Simulation summary

With transition-state theory on optB88-vdW//r2SCAN+rVV10, we obtain for bis(ethylcyclopentadienyl)ruthenium adsorbed on a full inhibitor layer of aniline (bound by aniline → C6H6N* + ½ H2; 2.0 per nm²) on clean (0001) surface of cobalt (supercell area 1.47 nm², p_gas = 10 Pa) (remark: not checked against measurements; the inhibitors move aside, over an unknown barrier; with estimated vibrations) a log10 of the equilibrium fractional coverage of the molecular (non-dissociated) precursor state at 250 °C, ignoring its reactions of -2.8.
With RPBE on rescaled r2SCAN geometries, we obtain for P trapped at a vacancy in W (Im-3m) (remark: not checked against measurements) a common logarithm of the vacancy content per matrix atom that puts half of the P in P–vacancy complexes at 100 °C of -100.6, a common logarithm of the vacancy content per matrix atom that puts half of the P in P–vacancy complexes at 400 °C of -56.2 and a common logarithm of the vacancy content per matrix atom that puts half of the P in P–vacancy complexes at 800 °C of -35.7.
Calculations on diffusion of O-site N via O vacancies in corundum (aluminum(III) oxide) (path: the lowest for long-range travel, charge +1) with DFT (PBEsol) (remark: not checked against measurements) yield an E_m of 2.56 eV.
With scalar-relativistic PBE0, we obtain for the V + Os system (two neutral atoms in free space) (classical trajectories on the repulsive branch of the lowest potential curve found, at the stated c.m. energy) (remark: not checked against measurements) a momentum-transfer cross section at 100 eV of 3.86 Å², a momentum-transfer cross section at 300 eV of 2.59 Å², a momentum-transfer cross section at 1000 eV of 1.52 Å² and a momentum-transfer cross section at 3000 eV of 0.829 Å².
With DFT (PBEsol), we obtain for Sb_4/ML-MoS2 (ML = monolayer) (best structure from the search, no reaction with the substrate) (remark: the same calculation in r2SCAN+rVV10 missed its lab check) an average adatom–adatom binding energy per atom of the cluster, isolated-adatom reference (positive = attractive) of 2.22 eV, an energy cost of splitting off one atom as an isolated adatom of 3.72 eV, an E_b/n relative to isolated gas-phase atoms (positive = bound) of 2.69 eV and a fragmentation energy, N → 2 + 2 atoms, both fragments adsorbed of 3.41 eV.
With ωB97M-V//ωB97X-D3(BJ), we obtain for dissociative ionization of gaseous RuI(CO)2 to RuI(CO)⁺ + CO + 2e⁻ by electron impact (remark: not checked against measurements) a thermochemical threshold at 0 K of 10.06 eV.
Calculations on the gas-phase reaction Si(NMe2)2 → Si(NMe2) + NMe2 with a collision-limit estimate on PBE0-D3(BJ) (remark: not checked against measurements) yield a common logarithm of an upper bound on the high-pressure-limit rate constant in s⁻¹ at 200 °C of -16.8, a common logarithm of an upper bound on the high-pressure-limit rate constant in s⁻¹ at 300 °C of -10.5 and a common logarithm of an upper bound on the high-pressure-limit rate constant in s⁻¹ at 400 °C of -6.1.
With DFT (r2SCAN), we obtain for Ga substituting for Ru at the I2 intrinsic stacking fault on (0001) in Ru (elemental ruthenium) (P6_3/mmc) (remark: not checked against measurements; the reference site may not be converged) an E_seg at the site nearest the fault plane, negative for binding of -0.490 eV.
With DFT (r2SCAN), we obtain for an O atom (bonded to 2 In and 2 Zn; 3.98 Å from the defect) at interstitial H (charge -1; as H on metal; nearest metals In at 1.8 Å, In at 2.0 Å, In at 2.9 Å, In at 2.9 Å and In at 3.0 Å) in indium zinc oxide (amorphous, 1 In per 1 Zn) (remark: such values missed their lab check; a learned potential made the glass; usually not the lowest form at this charge) a ¹⁷O quadrupole coupling C_Q (eQV_zz/h) of 2.09 MHz and a quadrupolar asymmetry parameter η_Q of 0.71.
With B2GP-PLYP-D3(BJ)//ωB97X-D3(BJ), we obtain for the gas-phase ion-pair formation e⁻ + GeH(OMe) → GeH⁻ + OCH3⁺ (rearranged) + e⁻ (remark: not checked against measurements) a thermochemical threshold at 0 K of 9.92 eV.
With CCSD(T)//PBE0-D3(BJ), we obtain for the gas-phase reaction TiCp2(NMe2)2 → TiCp2H(NMe2) + MeN=CH2 (remark: not checked against measurements) a reaction enthalpy ΔH_r at T = 298 K of 109.0 kJ/mol.
With PBEsol on rescaled r2SCAN geometries, we obtain for an unsupported (0001) film with a thickness of 0.8 nm, made of MoP (molybdenum monophosphide) (P-6m2) (5 atomic layers thick, Mo-terminated top and bottom, top side covered with 5.5 ordered F adatoms per nm²) (remark: this method missed its lab check on elements' work functions) a WF (avg. of top and bottom faces) of 4.41 eV.